[DFT (PBE)] V3Al (Pm-3n), neutral V vacancy, 32-atom cell: average nearest-neighbor outward relaxation at the defect site = 0.039 angstrom, max. displacement of host atoms = 0.145 angstrom
[rSCAN] SnSi₆Ge₇ (C2), substitutional boron impurity at the silicon site (site 3 of 3), 16.7% B: theoretical largest energy gap near the Fermi level = 0.590 eV, theoretical HOMO-LUMO energy gap ΔEHL = 0.000 eV
[MACE-MPA-0 (machine-learned potential)] demicheleite-(I) (BiSI) (Pnma), (010) surface, 4.2 Å film: surface energy γ = 0.12 J/m²
[DFT (PBEsol)] CaY₂Te₄ (P2/m): E_f = -1.47 eV atom⁻¹
[r2SCAN meta-GGA] ordered Hf₀.₂₅Zr₀.₂₅Ti₀.₅S₂ (P1) (remark: doubtful: it includes the strain energy of another functional's geometry): E_f = -1.51 eV atom⁻¹
[DFT (PBEsol)] ordered AlP₀.₄As₀.₆ (010) surface (Cm), 7.9 Å film: electron affinity (EA) = 4.40 eV
[DFT-LDA] Bi₂SbGaTe₆ (Cm), 2D form, 1 layer (remark: doubtful: it includes the strain energy of another functional's geometry): E_f = -0.07 eV atom⁻¹
[vdW-DF-C09] ordered W₀.₇₅Mo₀.₂₅Te₂ (Pmm2), substitutional bismuth impurity at the tellurium site (site 3 of 4), 1 in 16 (remark: doubtful: it includes the strain energy of another functional's geometry): energy of substitution = 1.45 eV